{"formula": "tetragonal ordered MgTe0.5S0.5", "sg": "#122", "xc": "derived from HSE06, and from the study of doping limits (r²SCAN+rVV10, against HSE06's band edges)", "width of the Fermi-level window between the doping limits [eV]": 3.40}
{"formula": "tetragonal AgCd2AlO4", "sg": "#121", "xc": "derived from HSE06, and from the study of doping limits (r²SCAN, against HSE06's band edges)", "width of the Fermi-level window between the doping limits [eV]": 0.50}
{"formula": "Ag2ZnSiO4", "sg": "Pc", "xc": "derived from HSE06, and from the study of doping limits (r²SCAN, against HSE06's band edges)", "width of the Fermi-level window between the doping limits [eV]": 1.24}
{"formula": "β-zinc molybdate", "xc": "derived from HSE06, and from the study of doping limits (r²SCAN, against HSE06's band edges)", "width of the Fermi-level window between the doping limits [eV]": 1.97}
{"formula": "orthorhombic HgInPSe", "sg": "#31", "xc": "derived from HSE06, and from the study of doping limits (r²SCAN, against HSE06's band edges)", "width of the Fermi-level window between the doping limits [eV]": 0.17}
{"formula": "Ga5As3Te3", "sg": "Pmm2", "xc": "derived from HSE06, and from the study of doping limits (r²SCAN, against HSE06's band edges)", "width of the Fermi-level window between the doping limits [eV]": 1.04}
{"formula": "Sc2TeS2", "sg": "Immm", "xc": "derived from HSE06, and from the study of doping limits (r²SCAN+rVV10, against HSE06's band edges)", "width of the Fermi-level window between the doping limits [eV]": 1.36}
{"formula": "orthorhombic Sc2SeS2", "sg": "#71", "xc": "derived from HSE06, and from the study of doping limits (r²SCAN, against HSE06's band edges)", "width of the Fermi-level window between the doping limits [eV]": 2.05}
{"formula": "chalcopyrite copper aluminum disulfide", "xc": "derived from HSE06, and from the study of doping limits (r²SCAN, against HSE06's band edges)", "width of the Fermi-level window between the doping limits [eV]": 1.97}
{"formula": "orthorhombic NaGe2N3", "sg": "#36", "xc": "derived from HSE06, and from the study of doping limits (r²SCAN+rVV10, against HSE06's band edges)", "width of the Fermi-level window between the doping limits [eV]": 3.41}
{"formula": "AgIn2SbTe2", "sg": "I-4m2", "xc": "derived from HSE06, and from the study of doping limits (r²SCAN+rVV10, against HSE06's band edges)", "width of the Fermi-level window between the doping limits [eV]": 0.53}
{"formula": "monoclinic YSb3S6", "sg": "#11", "xc": "derived from HSE06, and from the study of doping limits (r²SCAN+rVV10, against HSE06's band edges)", "width of the Fermi-level window between the doping limits [eV]": 0.96}